With r²SCAN+rVV10//rev-vdW-DF2, we obtain for adsorbed CH3F on Al-terminated θ-CuAl2(001) (remark: the same calculation in rev-vdW-DF2 missed its lab check) an adsorption energy E_ads (negative = bound) of -0.29 eV and a ΔEf (vs. CH4(g), HF(g), H2(g)) of 0.91 eV. Calculations on benzotriazole adsorbed on hydroxylated α-Al2O3(0001), with 15.3 bridging OH per nm² (coverage 0.73 per nm², intact) with rev-vdW-DF2//r²SCAN+rVV10 (remark: not checked against measurements) yield an adsorption energy (negative if bound) of -0.94 eV.